Calculated properties

compound	space group	functional	result
monoclinic Sc<sub>2</sub>Hf<sub>5</sub>Zr<sub>4</sub>	C2/m	DFT (r2SCAN)	interband contribution to ε<sub>2</sub> at 0.5 eV 74; interband contribution to ε<sub>2</sub> at 0.75 eV 43; interband contribution to ε<sub>2</sub> at 1 eV 39; interband contribution to ε<sub>2</sub> at 1.25 eV 32; interband contribution to ε<sub>2</sub> at 1.5 eV 25; interband contribution to ε<sub>2</sub> at 2 eV 16
monoclinic Pd<sub>3</sub>Au<sub>2</sub>In<sub>2</sub>	C2/m	DFT (r2SCAN)	interband contribution to ε<sub>2</sub> at 0.5 eV 48; interband contribution to ε<sub>2</sub> at 0.75 eV 16; interband contribution to ε<sub>2</sub> at 1 eV 15; interband contribution to ε<sub>2</sub> at 1.25 eV 16; interband contribution to ε<sub>2</sub> at 1.5 eV 12; interband contribution to ε<sub>2</sub> at 2 eV 10
CuIn4	I4/mmm	DFT (r2SCAN)	interband contribution to ε<sub>2</sub> at 3 eV 5.3; interband contribution to ε<sub>2</sub> at 5 eV 3.1
Heusler Ni2TiGa	Fm-3m	DFT (r2SCAN)	interband contribution to ε<sub>2</sub> at 0.5 eV 35; interband contribution to ε<sub>2</sub> at 0.75 eV 38; interband contribution to ε<sub>2</sub> at 1 eV 29; interband contribution to ε<sub>2</sub> at 1.25 eV 14; interband contribution to ε<sub>2</sub> at 1.5 eV 12; interband contribution to ε<sub>2</sub> at 2 eV 21
monoclinic Sr<sub>2</sub>AgGe<sub>2</sub>	C2/m	DFT (r2SCAN)	interband contribution to ε<sub>2</sub> at 3 eV 13; interband contribution to ε<sub>2</sub> at 5 eV 5.5
In	I41/acd	DFT (r2SCAN)	interband contribution to ε<sub>2</sub> at 3 eV 4.6; interband contribution to ε<sub>2</sub> at 5 eV 1.4
Pd8Si2Se	C2/m	DFT (r2SCAN)	interband contribution to ε<sub>2</sub> at 0.5 eV 89; interband contribution to ε<sub>2</sub> at 0.75 eV 44; interband contribution to ε<sub>2</sub> at 1 eV 27; interband contribution to ε<sub>2</sub> at 1.25 eV 23; interband contribution to ε<sub>2</sub> at 1.5 eV 24; interband contribution to ε<sub>2</sub> at 2 eV 18
orthorhombic HfZr<sub>2</sub>O	Pnna	DFT (r2SCAN)	interband contribution to ε<sub>2</sub> at 3 eV 14; interband contribution to ε<sub>2</sub> at 5 eV 7.7
Y6Sb2AsTe3	C2/m	r2SCAN+rVV10	interband contribution to ε<sub>2</sub> at 0.5 eV 34; interband contribution to ε<sub>2</sub> at 0.75 eV 12; interband contribution to ε<sub>2</sub> at 1 eV 7.1; interband contribution to ε<sub>2</sub> at 1.25 eV 3.1; interband contribution to ε<sub>2</sub> at 1.5 eV 2.3; interband contribution to ε<sub>2</sub> at 2 eV 4.3
tetragonal Ca<sub>4</sub>PtBiO	I4mm	r2SCAN+rVV10	interband contribution to ε<sub>2</sub> at 0.5 eV 3.2; interband contribution to ε<sub>2</sub> at 0.75 eV 3.1; interband contribution to ε<sub>2</sub> at 1 eV 7.1; interband contribution to ε<sub>2</sub> at 1.25 eV 5.9; interband contribution to ε<sub>2</sub> at 1.5 eV 2.4; interband contribution to ε<sub>2</sub> at 2 eV 4.9
orthorhombic WFeRuIr	Pmmm	DFT (r2SCAN)	interband contribution to ε<sub>2</sub> at 0.5 eV 108; interband contribution to ε<sub>2</sub> at 0.75 eV 62; interband contribution to ε<sub>2</sub> at 1 eV 55; interband contribution to ε<sub>2</sub> at 1.25 eV 54; interband contribution to ε<sub>2</sub> at 1.5 eV 53; interband contribution to ε<sub>2</sub> at 2 eV 40
cubic Ga<sub>17</sub>Al<sub>12</sub>	I-43m	DFT (r2SCAN)	interband contribution to ε<sub>2</sub> at 0.5 eV 435; interband contribution to ε<sub>2</sub> at 0.75 eV 224; interband contribution to ε<sub>2</sub> at 1 eV 126; interband contribution to ε<sub>2</sub> at 1.25 eV 74; interband contribution to ε<sub>2</sub> at 1.5 eV 46; interband contribution to ε<sub>2</sub> at 2 eV 19
tetragonal YPtGa<sub>2</sub>Al<sub>4</sub>	P4/mmm	DFT (r2SCAN)	interband contribution to ε<sub>2</sub> at 0.5 eV 37; interband contribution to ε<sub>2</sub> at 0.75 eV 43; interband contribution to ε<sub>2</sub> at 1 eV 32; interband contribution to ε<sub>2</sub> at 1.25 eV 29; interband contribution to ε<sub>2</sub> at 1.5 eV 26; interband contribution to ε<sub>2</sub> at 2 eV 22
HfPd5Sb	P4/mmm	DFT (r2SCAN)	interband contribution to ε<sub>2</sub> at 0.5 eV 26; interband contribution to ε<sub>2</sub> at 0.75 eV 53; interband contribution to ε<sub>2</sub> at 1 eV 37; interband contribution to ε<sub>2</sub> at 1.25 eV 24; interband contribution to ε<sub>2</sub> at 1.5 eV 24; interband contribution to ε<sub>2</sub> at 2 eV 29
hexagonal ordered Mg<sub>0.5</sub>Zn<sub>4.5</sub>Ag	P6/mmm	DFT (r2SCAN)	interband contribution to ε<sub>2</sub> at 3 eV 8.9; interband contribution to ε<sub>2</sub> at 5 eV 1.9
tetragonal Mg<sub>2</sub>NiIr<sub>3</sub>Si<sub>4</sub>	P-4m2	DFT (r2SCAN)	interband contribution to ε<sub>2</sub> at 3 eV 9.3; interband contribution to ε<sub>2</sub> at 5 eV 6.9
La8As3PSe4	R-3m	r2SCAN+rVV10	interband contribution to ε<sub>2</sub> at 3 eV 5.0; interband contribution to ε<sub>2</sub> at 5 eV 7.9
orthorhombic Sc<sub>3</sub>IrO	Cmcm	DFT (r2SCAN)	interband contribution to ε<sub>2</sub> at 0.5 eV 56; interband contribution to ε<sub>2</sub> at 0.75 eV 35; interband contribution to ε<sub>2</sub> at 1 eV 23; interband contribution to ε<sub>2</sub> at 1.25 eV 22; interband contribution to ε<sub>2</sub> at 1.5 eV 23; interband contribution to ε<sub>2</sub> at 2 eV 13
V3CrIr4	Cmmm	DFT (r2SCAN)	interband contribution to ε<sub>2</sub> at 0.5 eV 64; interband contribution to ε<sub>2</sub> at 0.75 eV 57; interband contribution to ε<sub>2</sub> at 1 eV 46; interband contribution to ε<sub>2</sub> at 1.25 eV 45; interband contribution to ε<sub>2</sub> at 1.5 eV 39; interband contribution to ε<sub>2</sub> at 2 eV 36
tetragonal Ta<sub>4</sub>Ru<sub>5</sub>Ge	P4/mmm	DFT (r2SCAN)	interband contribution to ε<sub>2</sub> at 0.5 eV 110; interband contribution to ε<sub>2</sub> at 0.75 eV 42; interband contribution to ε<sub>2</sub> at 1 eV 23; interband contribution to ε<sub>2</sub> at 1.25 eV 24; interband contribution to ε<sub>2</sub> at 1.5 eV 21; interband contribution to ε<sub>2</sub> at 2 eV 21
tetragonal LaNbIr<sub>2</sub>Al	I-4m2	DFT (r2SCAN)	interband contribution to ε<sub>2</sub> at 3 eV 18; interband contribution to ε<sub>2</sub> at 5 eV 12
orthorhombic SrLaAg<sub>2</sub>	Amm2	DFT (r2SCAN)	interband contribution to ε<sub>2</sub> at 3 eV 5.7; interband contribution to ε<sub>2</sub> at 5 eV 3.9
hexagonal BaPt<sub>2</sub>Ga	P6<sub>3</sub>/mmc	DFT (r2SCAN)	interband contribution to ε<sub>2</sub> at 0.5 eV 87; interband contribution to ε<sub>2</sub> at 0.75 eV 37; interband contribution to ε<sub>2</sub> at 1 eV 16; interband contribution to ε<sub>2</sub> at 1.25 eV 10; interband contribution to ε<sub>2</sub> at 1.5 eV 12; interband contribution to ε<sub>2</sub> at 2 eV 8.2
orthorhombic La<sub>3</sub>Rh<sub>4</sub>Ge<sub>4</sub>	Immm	DFT (r2SCAN)	interband contribution to ε<sub>2</sub> at 3 eV 14; interband contribution to ε<sub>2</sub> at 5 eV 8.1